Task: estimate the GGA-PBEsol result for Bi6WO12 (R-3, No. 148) (shear strain of +1.5% between the [1-100] and [11-20] directions).
Answer: energy relative to the unstrained structure 0.330 meV per atom and shear stress 0.466 GPa

Q: What does rev-vdW-DF2 give for PbCd4Te2Se3 (Cm, No. 8) (remark: doubtful: it includes the strain energy of another functional's geometry)?
A: The formation enthalpy is -0.42 eV atom⁻¹.

Q: What does PET-OMat-S (machine-learned potential) give for LiScSSe (Cc)?
A: The volume per atom is 25.0 A^3/atom.

Task: estimate the PET-OMat-S (machine-learned potential) result for MgSO4 (I-4, No. 82) (+1% [001] uniaxial strain).
Answer: energy relative to the unstrained structure 0.100 meV per atom and uniaxial stress σ (positive in tension) 0.182 GPa